r²SCAN+rVV10 run on bare anatase TiO2(101), Cl atom (bonded to Ta, and to Ti of the surface; one of 2 alike) of intact adsorbed TaCl5, coverage 0.86 per nm² finished: bond length d(Cl-Ta) = 2.48 Å, chlorine–titanium bond distance to the surface = 2.62 Å, z coordinate relative to the highest non-hydrogen atom of the slab without adsorbate = 1.6 Å
r²SCAN+rVV10 run on hydroxylated monoclinic ZrO2(-111), with 4.5 bridging OH per nm², Cl atom (in Cl4Ta; bonded to Ta) of the adsorbed product of the step O-H* + TaCl5 → O-TaCl4* + HCl, coverage 0.75 per nm² (remark: the product may have lower forms) finished: bond length d(Cl-Ta) = 2.33 Å, z coordinate relative to the highest non-hydrogen atom of the slab without adsorbate = 3.4 Å
r²SCAN+rVV10 run on hydroxylated h-La2O3(0001) with 10.0 OH nm⁻², Cl atom (in Cl4Ta; bonded to Ta; one of 4 alike) of the adsorbed product of the step O-H* + TaCl5 → O-TaCl4* + HCl, adsorbed at a surface density of 0.83 × 10¹⁴ per cm² (remark: one of several forms of this termination; the surface is metastable, as it has a lower form; the product may have lower forms) finished: bond length d(Cl-Ta) = 2.35 Å, z coordinate relative to the highest non-hydrogen atom of the slab without adsorbate = 2.8 Å
r²SCAN+rVV10 run on hydroxylated α-cristobalite SiO2(101) (single silanols, 4.9 OH/nm²), Cl atom (in Cl3H2NTa; bonded to Ta; accepting an H bond from O; one of 3 alike) of the adsorbed product of the step O-TaCl4* + NH3 → O-TaCl3(NH2)* + HCl (earlier: TaCl5 binds at O-H and loses Cl as HCl), adsorbed at a surface density of 0.61 × 10¹⁴ per cm² (remark: the product may have lower forms) finished: bond length d(Cl-Ta) = 2.40 Å, H-to-acceptor distance in the hydrogen bond received from oxygen = 2.14 Å, z coordinate relative to the highest non-hydrogen atom of the slab without adsorbate = 1.2 Å